Calculated properties

[r²SCAN+rVV10] 4H-SiC(0001), with one H on each top Si atom, after adsorbing 3.1 HCl per nm², 0.98 nm² cell (remark: a rebuilt layer, which a real surface needn't reach; on the hexagonally stacked one of this polytype's two terraces): average Bader charge on added H atoms coordinated to 1 C = 0.03 e, average H–C bond length of added H bonded to 1 C = 1.092 Å
[r²SCAN+rVV10] F/H-terminated GaN(10-10) (F on every top Ga, H on every top N) in which 4.1 N nm⁻² have each been exchanged for 3 F, 0.99 nm² cell: mean Bader atomic charge qB of added F bonded to 3 neighboring Ga, one or more of them over 0.6 Å higher than the F = -0.80 e, mean F–Ga bond distance for added F coordinated to 3 Ga and lying more than 0.6 Å below at least one of them = 2.108 Å